{"formula": "diamond(100)-(2×1), with one H on each dimer atom, after replacing 7.9 H per nm² by F", "case": "1.01 nm² cell", "xc": "r2SCAN+rVV10", "remark": "from a provisional projection", "average back-bond ICOHP to C before surface modification (bonds that stay intact, surface C that receives 1 added F) [eV]": -10.07, "back-bond strength as mean ICOHP after modification, intact C–C bonds of surface C bonded to 1 added F [eV]": -10.32}